a-ZrO (atomic ratio Zr:O = 33.3:66.7), Bi-on-Zr substitution (Bi_{Zr}), mean over sites by HSE06 (remark: this method failed its lab check; a learned potential made the glass) -> (1+/1-) CTL above the VBM 1.72 eV, (1+/1-) CTL below the CBM 3.49 eV
a-TaO (atomic ratio Ta:O = 28.6:71.4), Os-on-Ta substitution (Os_{Ta}), mean over sites by HSE06 (remark: this method failed its lab check; a learned potential made the glass) -> (1+/0) CTL above the VBM 2.18 eV, (1+/0) CTL below the CBM 2.71 eV, (0/1-) CTL above the VBM 3.09 eV, (0/1-) CTL below the CBM 1.80 eV, (1-/2-) CTL above the VBM 3.70 eV, (1-/2-) CTL below the CBM 1.19 eV